Relaxed structures from a DFT study of a single Ag adatom on monolayer h-BN under 3% of biaxial tension

They can include metastable forms and reference structures, such as a clean host or a free molecule. Learned potentials proposed many of the starting structures, and made any amorphous part.

A clean slab (25 B and 25 N atoms), relaxed in r2SCAN+rVV10:
50
Lattice="12.8724 0 0 6.4362 11.1479 0 0 0 15.5" pbc="T T F"
B 0 0 2
B 2.575 0 2
B 5.149 0 2
B 7.723 0 2
B 10.298 0 2
N 1.287 0.743 2
N 3.862 0.743 2
N 6.436 0.743 2
N 9.011 0.743 2
N 11.585 0.743 2
B 1.287 2.23 2
B 3.862 2.23 2
B 6.436 2.23 2
B 9.011 2.23 2
B 11.585 2.23 2
N 2.575 2.973 2
N 5.149 2.973 2
N 7.723 2.973 2
N 10.298 2.973 2
N 12.872 2.973 2
B 2.575 4.459 2
B 5.149 4.459 2
B 7.723 4.459 2
B 10.298 4.459 2
B 12.872 4.459 2
N 3.862 5.202 2
N 6.436 5.202 2
N 9.011 5.202 2
N 11.585 5.202 2
N 14.16 5.202 2
B 3.862 6.689 2
B 6.436 6.689 2
B 9.011 6.689 2
B 11.585 6.689 2
B 14.16 6.689 2
N 5.149 7.432 2
N 7.723 7.432 2
N 10.298 7.432 2
N 12.872 7.432 2
N 15.447 7.432 2
B 5.149 8.918 2
B 7.723 8.918 2
B 10.298 8.918 2
B 12.872 8.918 2
B 15.447 8.918 2
N 6.436 9.661 2
N 9.011 9.661 2
N 11.585 9.661 2
N 14.16 9.661 2
N 16.734 9.661 2

A clean slab (25 B and 25 N atoms), relaxed in rev-vdW-DF2:
50
Lattice="12.9229 0 0 6.4614 11.1915 0 0 0 15.5608" pbc="T T F"
B 0 0 2.008
B 2.585 0 2.008
B 5.169 0 2.008
B 7.754 0 2.008
B 10.338 0 2.008
N 1.292 0.746 2.008
N 3.877 0.746 2.008
N 6.461 0.746 2.008
N 9.046 0.746 2.008
N 11.631 0.746 2.008
B 1.292 2.238 2.008
B 3.877 2.238 2.008
B 6.461 2.238 2.008
B 9.046 2.238 2.008
B 11.631 2.238 2.008
N 2.585 2.984 2.008
N 5.169 2.984 2.008
N 7.754 2.984 2.008
N 10.338 2.984 2.008
N 12.923 2.984 2.008
B 2.585 4.477 2.008
B 5.169 4.477 2.008
B 7.754 4.477 2.008
B 10.338 4.477 2.008
B 12.923 4.477 2.008
N 3.877 5.223 2.008
N 6.461 5.223 2.008
N 9.046 5.223 2.008
N 11.631 5.223 2.008
N 14.215 5.223 2.008
B 3.877 6.715 2.008
B 6.461 6.715 2.008
B 9.046 6.715 2.008
B 11.631 6.715 2.008
B 14.215 6.715 2.008
N 5.169 7.461 2.008
N 7.754 7.461 2.008
N 10.338 7.461 2.008
N 12.923 7.461 2.008
N 15.508 7.461 2.008
B 5.169 8.953 2.008
B 7.754 8.953 2.008
B 10.338 8.953 2.008
B 12.923 8.953 2.008
B 15.508 8.953 2.008
N 6.461 9.699 2.008
N 9.046 9.699 2.008
N 11.631 9.699 2.008
N 14.215 9.699 2.008
N 16.8 9.699 2.008

A clean slab (25 B and 25 N atoms), relaxed in PBEsol:
50
Lattice="12.8941 0 0 6.447 11.1666 0 0 0 15.526" pbc="T T F"
B 0 0 2.003
B 2.579 0 2.003
B 5.158 0 2.003
B 7.736 0 2.003
B 10.315 0 2.003
N 1.289 0.744 2.003
N 3.868 0.744 2.003
N 6.447 0.744 2.003
N 9.026 0.744 2.003
N 11.605 0.744 2.003
B 1.289 2.233 2.003
B 3.868 2.233 2.003
B 6.447 2.233 2.003
B 9.026 2.233 2.003
B 11.605 2.233 2.003
N 2.579 2.978 2.003
N 5.158 2.978 2.003
N 7.736 2.978 2.003
N 10.315 2.978 2.003
N 12.894 2.978 2.003
B 2.579 4.467 2.003
B 5.158 4.467 2.003
B 7.736 4.467 2.003
B 10.315 4.467 2.003
B 12.894 4.467 2.003
N 3.868 5.211 2.003
N 6.447 5.211 2.003
N 9.026 5.211 2.003
N 11.605 5.211 2.003
N 14.184 5.211 2.003
B 3.868 6.7 2.003
B 6.447 6.7 2.003
B 9.026 6.7 2.003
B 11.605 6.7 2.003
B 14.184 6.7 2.003
N 5.158 7.444 2.003
N 7.736 7.444 2.003
N 10.315 7.444 2.003
N 12.894 7.444 2.003
N 15.473 7.444 2.003
B 5.158 8.933 2.003
B 7.736 8.933 2.003
B 10.315 8.933 2.003
B 12.894 8.933 2.003
B 15.473 8.933 2.003
N 6.447 9.678 2.003
N 9.026 9.678 2.003
N 11.605 9.678 2.003
N 14.184 9.678 2.003
N 16.762 9.678 2.003
